[r²SCAN molecular dynamics] initially clean TiN(100) with 8.4 O atoms added per nm², recoil ejection of Ti from the surface, one trajectory following a 19.31 eV push of Ti directly away from the surface along its normal, 1 Ti-N and 4 Ti-O bonds holding it, 0.25 Å beneath the uppermost atom, 0.71 nm² cell at 0 K: force pulling the Ti back (at 62.88 fs) = 1.99 eV/Å, force pulling the Ti back (at 79.63 fs) = 0.84 eV/Å, force pulling the Ti back (at 96.47 fs) = 0.74 eV/Å, force pulling the Ti back (at 116.12 fs) = 0.42 eV/Å